{"formula": "non-crystalline InGaZnO4", "case": "Ga atom (bonded to 4 O; 3.54 Å from the defect) at an O vacancy holding one H (charge +1; as H on metal; the missing O was bonded to 1 In, 2 Ga and 1 Zn; nearest metals Zn at 2.0 Å, Ga at 2.2 Å, In at 2.3 Å, Zn at 3.3 Å and Ga at 3.4 Å)", "xc": "LAK on r²SCAN geometries", "remark": "such values missed their lab check; a learned potential made the glass; includes a lasting rearrangement of the glass", "quadrupole coupling C_Q of ⁷¹Ga [MHz]": -16.3}
{"formula": "a-InGaZnO (In:Ga:Zn = 1:3:2)", "case": "Ga atom (bonded to 4 O; 3.77 Å from the defect) at an O vacancy (charge +2; the missing O was bonded to 3 Ga; nearest metals Ga at 1.7 Å, Ga at 1.9 Å, Zn at 3.1 Å, Zn at 3.3 Å and Ga at 3.4 Å)", "xc": "r2SCAN meta-GGA", "remark": "such values missed their lab check; a learned potential made the glass; includes a lasting rearrangement of the glass", "quadrupole coupling C_Q of ⁷¹Ga [MHz]": -10.2, "field-gradient asymmetry η": 0.52}
{"formula": "non-crystalline Ga2O3", "case": "Ga atom (bonded to 5 O at 1.87 to 2.06 Å), pristine, quenched model 3", "xc": "r²SCAN with semicore states", "remark": "such values missed their lab check; a learned potential made the glass", "quadrupole coupling C_Q of ⁷¹Ga [MHz]": 12.1}
{"formula": "amorphous Ga-Zn-O with Ga:Zn = 5:1", "case": "Ga atom (with a share of the trapped electrons; neighbours O at 1.85, 1.97 and 2.01 Å; nearest metal Ga at 2.58 Å; 1.45 Å from the defect) at an O vacancy (charge 0; the missing O was bonded to 3 Ga; nearest metals Ga at 1.4 Å, Ga at 1.5 Å, Ga at 2.1 Å, Ga at 3.2 Å and Ga at 3.3 Å)", "xc": "HSE06 on r²SCAN geometries", "remark": "such values missed their lab check; a learned potential made the glass", "quadrupole coupling C_Q of ⁷¹Ga [MHz]": -30.5, "field-gradient asymmetry η": 0.25}
{"formula": "amorphous In-Ga-O with In:Ga = 1:2", "case": "Ga atom (bonded to 5 O; to 6 O without the defect; 3.05 Å from the defect) at interstitial H (charge -1; as a hydroxyl; nearest metals In at 2.6 Å, In at 2.7 Å, Ga at 2.9 Å, Ga at 3.0 Å and Ga at 3.2 Å)", "xc": "HSE06 on r²SCAN geometries", "remark": "such values missed their lab check; a learned potential made the glass; metals trap two of the electrons, and in HSE06 such forms are almost never as stable as charge +1; includes a lasting rearrangement of the glass", "quadrupole coupling C_Q of ⁷¹Ga [MHz]": 31.8}
{"formula": "a-InGaZnO (In:Ga:Zn = 1:3:6)", "case": "Ga atom (bonded to 4 O; to 5 O without the defect; 3.79 Å from the defect) at an O vacancy (charge +2; the missing O was bonded to 1 Ga and 2 Zn; nearest metals Ga at 1.8 Å, Zn at 2.6 Å, Zn at 3.0 Å, Zn at 3.3 Å and Zn at 3.5 Å)", "xc": "r2SCAN meta-GGA", "remark": "such values missed their lab check; a learned potential made the glass; includes a lasting rearrangement of the glass", "quadrupole coupling C_Q of ⁷¹Ga [MHz]": 17.2, "field-gradient asymmetry η": 0.80}
{"formula": "amorphous In-Ga-O with In:Ga = 1:5", "case": "Ga atom (bonded to 4 O at 1.81 to 1.88 Å) (the lower in coupling of 2 such), pristine, quenched model 2", "xc": "r²SCAN with semicore states", "remark": "such values missed their lab check; a learned potential made the glass", "quadrupole coupling C_Q of ⁷¹Ga [MHz]": -19.4}
{"formula": "amorphous Ga-Zn oxide (Ga:Zn = 1:1)", "case": "Ga atom (with a share of the trapped electrons; neighbours O at 1.82, 1.87 and 1.99 Å; nearest metal Zn at 2.62 Å; 1.5 Å from the defect) at an O vacancy holding one H (charge -1; as H on metal; the missing O was bonded to 1 Ga and 3 Zn; nearest metals Ga at 1.5 Å, Zn at 1.7 Å, Zn at 1.8 Å, Zn at 2.0 Å and Ga at 3.3 Å)", "xc": "HSE06 on r²SCAN geometries", "remark": "such values missed their lab check; a learned potential made the glass; metals trap two of the electrons, and in HSE06 such forms are almost never as stable as charge +1", "quadrupole coupling C_Q of ⁷¹Ga [MHz]": 27.1, "field-gradient asymmetry η": 0.32}
{"formula": "amorphous Ga-Zn-O with Ga:Zn = 1:2", "case": "Ga atom (bonded to 4 O; 2.95 Å from the defect) at an O vacancy (charge 0; the missing O was bonded to 4 Zn; nearest metals Zn at 1.5 Å, Zn at 1.5 Å, Zn at 1.8 Å, Ga at 2.9 Å and Zn at 3.0 Å)", "xc": "LAK on r²SCAN geometries", "remark": "such values missed their lab check; a learned potential made the glass", "quadrupole coupling C_Q of ⁷¹Ga [MHz]": -10.7}
{"formula": "amorphous Ga-Zn-O with Ga:Zn = 1:5", "case": "Ga atom (bonded to 4 O; 3.45 Å from the defect) at an O vacancy holding two H (charge 0; as two H on metals; the missing O was bonded to 4 Zn; nearest metals Zn at 1.7 Å, Zn at 1.8 Å, Zn at 2.8 Å, Zn at 2.9 Å and Zn at 3.7 Å)", "xc": "LAK on r²SCAN geometries", "remark": "such values missed their lab check; a learned potential made the glass", "quadrupole coupling C_Q of ⁷¹Ga [MHz]": -22.0}
{"formula": "a-InGaZnO (In:Ga:Zn = 1:2:1)", "case": "Ga atom (bonded to 4 O; 2.35 Å from the defect) at an O vacancy holding two H (charge +2; as one H on metal and a hydroxyl; the missing O was bonded to 1 Ga and 3 Zn; nearest metals Zn at 1.8 Å, Zn at 1.9 Å, Zn at 2.1 Å, Ga at 2.4 Å and In at 3.4 Å)", "xc": "r2SCAN meta-GGA", "remark": "such values missed their lab check; a learned potential made the glass", "quadrupole coupling C_Q of ⁷¹Ga [MHz]": 12.9, "field-gradient asymmetry η": 0.56}
{"formula": "a-InGaZnO (In:Ga:Zn = 2:1:1)", "case": "Ga atom (bonded to 4 O; 2.90 Å from the defect) at interstitial H (charge -1; as a hydroxyl; nearest metals Zn at 2.4 Å, Ga at 2.9 Å, In at 2.9 Å, In at 2.9 Å and In at 3.0 Å)", "xc": "LAK on r²SCAN geometries", "remark": "such values missed their lab check; a learned potential made the glass; it may ionize in a larger cell; metals trap two of the electrons, and in HSE06 such forms are almost never as stable as charge +1", "quadrupole coupling C_Q of ⁷¹Ga [MHz]": -16.7}
{"formula": "a-InGaZnO (In:Ga:Zn = 1:1:4)", "case": "Ga atom (bonded to 4 O at 1.79 to 1.91 Å), pristine, quenched model 1", "xc": "r2SCAN meta-GGA", "remark": "such values missed their lab check; a learned potential made the glass", "quadrupole coupling C_Q of ⁷¹Ga [MHz]": -25.6, "field-gradient asymmetry η": 0.53}
{"formula": "a-InGaZnO (In:Ga:Zn = 3:1:2)", "case": "Ga atom (bonded to 4 O; to 5 O without the defect; 2.81 Å from the defect) at interstitial H (charge +1; as a hydroxyl; nearest metals In at 2.6 Å, In at 2.6 Å, In at 2.7 Å, Ga at 2.8 Å and Ga at 2.9 Å)", "xc": "HSE06 on r²SCAN geometries", "remark": "such values missed their lab check; a learned potential made the glass", "quadrupole coupling C_Q of ⁷¹Ga [MHz]": 21.7}
{"formula": "a-InGaZnO (In:Ga:Zn = 3:1:1)", "case": "Ga atom (with a share of the trapped electrons; neighbours O at 1.91, 1.93, 2.06 and 2.23 Å; nearest metal In at 2.68 Å; 1.56 Å from the defect) at an O vacancy (charge 0; the missing O was bonded to 1 In and 2 Ga; nearest metals Ga at 1.6 Å, In at 1.7 Å, Ga at 2.4 Å, Zn at 2.6 Å and In at 3.4 Å)", "xc": "r2SCAN meta-GGA", "remark": "such values missed their lab check; a learned potential made the glass", "quadrupole coupling C_Q of ⁷¹Ga [MHz]": 18.3, "field-gradient asymmetry η": 0.12}
{"formula": "amorphous Ga-Zn oxide (Ga:Zn = 2:1)", "case": "Ga atom (bonded to 5 O at 1.88 to 2.17 Å), defect-free, quenched sample 1", "xc": "r2SCAN meta-GGA", "remark": "such values missed their lab check; a learned potential made the glass", "quadrupole coupling C_Q of ⁷¹Ga [MHz]": -11.4, "field-gradient asymmetry η": 0.21}
{"formula": "a-InGaZnO (In:Ga:Zn = 4:2:3)", "case": "Ga atom (bonded to 4 O; 2.92 Å from the defect) at interstitial H (charge -1; as a hydroxyl; nearest metals Ga at 2.4 Å, Zn at 2.5 Å, Ga at 2.8 Å, Ga at 2.9 Å and In at 3.0 Å)", "xc": "HSE06 on r²SCAN geometries", "remark": "such values missed their lab check; a learned potential made the glass; it may ionize in a larger cell; metals trap two of the electrons, and in HSE06 such forms are almost never as stable as charge +1; includes a lasting rearrangement of the glass; the sign means little, as η is near 1", "quadrupole coupling C_Q of ⁷¹Ga [MHz]": 10.5}
{"formula": "a-InGaZnO (In:Ga:Zn = 1:1:2)", "case": "Ga atom (bonded to 4 O at 1.82 to 1.84 Å), pristine, quenched model 5", "xc": "LAK on r²SCAN geometries", "remark": "such values missed their lab check; a learned potential made the glass", "quadrupole coupling C_Q of ⁷¹Ga [MHz]": -7.3}